{"formula": "reaction SiH3CH3* → SiH2CH3* + H* on Si-terminated tetragonal MoSi2(112) precovered with 4.0 PF3 per nm²", "case": "in-plane cell area 1.24 nm²", "xc": "RPBE//rev-vdW-DF2", "remark": "the layer has a lower arrangement that the search missed; the surface itself rearranges; counts from the reactant's rearranged layer; the top may be too high, as its layer is in a higher form than the reactant's; the search may have missed a lower arrangement of the layer; only an estimate, as no saddle converged; it binds differently on the clean surface", "ΔEa,app (covered − clean), with gas-phase reference states [eV]": 0.65}
{"formula": "the gas-phase protolysis MoCp2Cl2 + HCOOH → Mo(HCOO)CpCl2 + CpH", "xc": "PBE0-D3(BJ)//ωB97X-D3(BJ)", "remark": "the same calculation in ωB97M-V missed its lab check on activation energies", "H(TS) − H(separated reactants) at 298 K on the triplet (S = 1) surface [kJ/mol]": 101.9}
{"formula": "polar orthorhombic (Pca21) Hf0.5Zr0.5O2 with Si on 3.12% of the cation sites and uncompensated vacancies on 3.12% of the O sites", "case": "stress-free, one quasi-random Zr16Hf15SiO62 cell, uniform polarization reversal through the tetragonal structure", "xc": "r2SCAN+rVV10", "cell volume per cation at the saddle point [Å3]": 33.64, "calculated VBM–CBM gap (at the transition state) [eV]": 1.98}
{"formula": "homogeneous gas reaction of IrCl(CO)3 with N2O yielding IrOCl(CO)3 and N2 by transfer of an oxygen atom", "xc": "transition-state theory with Eckart tunneling on r2SCAN-D4//ωB97X-D3(BJ)", "remark": "the same calculation in ωB97M-V missed its lab check on rates; part of the path wasn't followed, so the barrier may be higher; a far lower saddle may exist", "log10 k_HPL at 100 °C (k in cm³/molecule/s)": -38.9, "log10 k_HPL at 200 °C (k in cm³/molecule/s)": -33.3, "log10 k_HPL at 300 °C (k in cm³/molecule/s)": -29.7, "log10 k_HPL at 400 °C (k in cm³/molecule/s)": -27.2}